First-principles data

[B3LYP] BSbO₄ (I4₁/amd, #141), Mo substituting for Sb, 25% Mo doping: computed energy gap between occupied and unoccupied states = 1.935 eV, total spin moment per cell = 0.987 μ_B, max. atomic spin moment m_s = 0.833 μ_B
[LDA] TaPtAs2Br2 (Pm): density of states within about 0.2 eV of the Fermi energy = 0.367 states/eV per atom
[PBEsol] ZrVF₆ (I4/mmm, #139), Ti substituting for vanadium, substitution level 1/4: lattice parameter along the a axis = 5.719 Å, c-axis lattice parameter = 8.098 Å, average distance from the dopant site to its 6 nearest neighbors = 2.023 Å, change in average atomic volume = 0.553 %
[BLYP] LaIn₃ (R3̄m, #166): computed band-gap energy = 0.00 eV; vs observed: LaIn3 (AuCu3 type, Pm-3m): band gap = 0 eV (a metal, no gap)
[PBE+D3(BJ)] ordered Hf₀.₅Zr₀.₅S₂ (C2/m, #12), sheet, number of layers: 2: avg. NN distance r_NN = 2.544 Å, vertical height h between the lowest and highest atoms = 8.697 Å, average interlayer spacing = 5.766 Å
[PBE] Cu₃Al₄ (C2/m, #12), (100)-oriented surface, d_slab = 13.1 Å: surface formation energy = 1.02 J m⁻²
[HSE03] rhombohedral graphite (carbon), at a (0001) biaxial strain of -0.75%: computed energy gap between occupied and unoccupied states = 0.046 eV
[PBEsol] ordered Mg₀.₅Cd₀.₅Te (P3m1, #156), (112̄0)-oriented surface, d_slab = 9.2 Å: CBM depth below vacuum = 3.59 eV
[SCAN] Al₃As₂Sb (P3m1, #156), (112̄0)-oriented surface, d_slab = 10.3 Å (remark: doubtful: it includes the strain energy of another functional's geometry): surface formation energy = 0.73 J m⁻²
[HSE06@PBE] scheelite-type SrMoO4 (I41/a): computed maximum gap around the Fermi energy = 5.524 eV, computed energy gap between occupied and unoccupied states = 5.524 eV
[PBE] Ta₂O₅ (tantalum(V) oxide) (Cmmm, #65), F substituting for O (site 3 of 3), (001)-oriented, in-plane biaxial strain of +1.5%, 1 of 20 sites doped: computed maximum gap around the Fermi energy = 2.358 eV, computed energy gap between occupied and unoccupied states = 0.000 eV; vs observed: undoped Ta2O5 (phase not stated): band gap = 4.0 eV
[PBE] CaGa₄O₇ (C2/c, #15): average distance from Ga to its 4 nearest neighbors = 1.870 Å
[HSE03] Ga₃Al₃PSb₅ (P3m1, #156), neutral Al vacancy (site 1 of 3), supercell of 36 atoms (remark: doubtful): total spin moment per cell = 0.001 μ_B, max. atomic spin moment m_s = 0.000 μ_B
[PBE] hexagonal antiperovskite Ba₃NSb (P6₃/mmc, #194), (112̄0)-oriented surface, d_slab = 11.4 Å: surface formation energy = 0.48 J m⁻²
[LAK] Cd₂TiSnO₆ (R3, #146), neutral Ti vacancy, 40-atom cell, μ_i = μ_i(pure element) (remark: doubtful: it includes the strain energy of another functional's geometry): formation energy E_f = 16.14 eV
[PBEsol] CdMnSe₂ (R3m, #160), (112̄0)-oriented surface, d_slab = 4.3 Å: CBM depth below vacuum = 4.05 eV
[BLYP] Hf₂Pd (I4/mmm, #139), (100)-oriented surface, d_slab = 6.5 Å: workfunction = 2.67 eV
[MACE-MPA-0 (machine-learned potential)] ordered Hf₀.₂₅Zr₀.₂₅Ti₀.₅O₂ (C2, #5): enthalpy of mixing ΔH_mix from the C2 end members HfTiO₄ and ZrTiO₄ = 1.755 meV/atom
[PBEsol] Ta2AsP, (11-20) film, about 10 Å thick, with Si for the outermost As: computed band-gap energy = 0.00 eV
[PBE] zincblende Si₀.₅Sn₀.₅, (110)-oriented surface, 8.6 Å layer with hydrogen surface passivation: CBM depth below vacuum = 3.47 eV
[PET-OMat-S (machine-learned potential)] RbNiCl3 (P63/mmc), neutral Rb vacancy, 30-atom cell, from the pure elements: formation energy E_f = 3.69 eV
[PET-OMAD-S (machine-learned potential)] Ti₃CN₂ (P3̄m1, #164): C44 = 199.0 GPa
[PBEsol] Nb2AsP (Imm2), (010) surface, 5.1 Å film: workfunction = 4.46 eV
[MACE-MPA-0 (machine-learned potential)] Ru2P (Fm-3m): E_form = -0.33 eV atom⁻¹